- interstitial hydrogen close to the interface of SiO$_{2}$ with the (001) face of silicon (model 3), 5.6 Å into the amorphous SiO2 from interface 1, bonded to 1 O at charge +1, bonded to 1 Si at charge -1: TASK (remark: one site in one model; shallow levels aren't counted; its depth differs with its charge) energetically favored charge state with E$_{F}$ at the VBM of silicon 1 e, stable charge state at the Si CBM -1 e
- Si dangling bond (backed by three Si) near the interface of HfO2/nitrided SiO2 on Si(001), 1.1 Å into the Si from interface 1, the upper (001) face of Si against SiO2: TASK (remark: one site in one model; shallow levels aren't counted) energetically favored charge state with E$_{F}$ at the VBM of silicon 1 e, stable charge state at the Si CBM -1 e